Simulation summary

Calculations on the As2AuBa2Cu(11-20) surface (space group P-6m2, hexagonal) (6.6 Å thick film) with DFT-HSE06 (remark: doubtful: it includes the strain energy of another functional's geometry) yield a surface energy σ of 0.70 J/m2. With rev-vdW-DF2, we obtain for the (110) surface of HfTiAg2 (space group P4mm) (4.7 Å film) (remark: doubtful: it includes the strain energy of another functional's geometry) a surface energy σ of 1.71 J/m2. With MACE-MPA-0 (machine-learned potential), we obtain for the CGa2Ta4(100) surface (space group Pbam, orthorhombic) (3.6 Å thick film) a surface energy σ of 2.00 J/m2. With vdW-DF-cx, we obtain for the (100) surface of Pd7Cu5 (space group C2/m) (3.6 Å film) (remark: doubtful: it includes the strain energy of another functional's geometry) a surface energy σ of 2.19 J/m2. With r2SCAN+rVV10, we obtain for the orthorhombic NiSi(001) surface (space group Pnma, orthorhombic) (11.0 Å thick film) (remark: doubtful: it includes the strain energy of another functional's geometry) a surface energy σ of 2.29 J/m2. Calculations on the (110) surface of Sc2AgGa (space group P4/mmm) (9.3 Å film) with DFT-r2SCAN yield a surface energy σ of 1.28 J/m2. With DFT-PBEsol, we obtain for the C2CsPtRb(11-20) surface (space group P3m1, trigonal) (11.0 Å thick film) a surface energy σ of 0.28 J/m2. Calculations on the ordered Cd0.5Hg0.5Te(110) surface (space group I-42d, tetragonal) (6.9 Å thick film) with DFT-r2SCAN yield a surface energy σ of 0.23 J/m2. With SevenNet-l3i5 (machine-learned potential), we obtain for the Al2Co2Cu3(11-20) surface (space group R3m, rhombohedral) (6.5 Å thick film) a surface energy σ of 1.49 J/m2. With SOGGA, we obtain for the Ge3NiPt2Ti3(11-20) surface (space group P3m1, trigonal) (8.2 Å thick film) (remark: doubtful: it includes the strain energy of another functional's geometry) a surface energy σ of 2.26 J/m2. With PET-OMat-S (machine-learned potential), we obtain for the GeSSc2(10-10) surface (space group R-3m, rhombohedral) (4.3 Å thick film) a surface energy σ of 1.03 J/m2. With DFT-HSE06, we obtain for the MoW6(100) surface (space group I4/mmm, tetragonal) (4.7 Å thick film) (remark: doubtful: it includes the strain energy of another functional's geometry) a surface energy σ of 4.51 J/m2. Calculations on the As3TaW(100) surface (space group C2/m, monoclinic) (5.5 Å thick film) with DFT-r2SCAN yield a surface energy σ of 0.65 J/m2. With DFT (LDA), we obtain for the Ca3Ga2Ge4(010) surface (space group C2/m, monoclinic) (4.1 Å thick film) (remark: doubtful: it includes the strain energy of another functional's geometry) a surface energy σ of 1.02 J/m2. Calculations on the (010) surface of HfTi2GeO8 (space group Immm) (9.7 Å film) with r2SCAN+D3(BJ)-ATM yield a surface energy σ of 1.34 J/m2. Calculations on the AuLa3Zn2(110) surface (space group P4/mmm, tetragonal) (5.3 Å thick film) with PET-OMAD-S (machine-learned potential) yield a surface energy σ of 0.76 J/m2.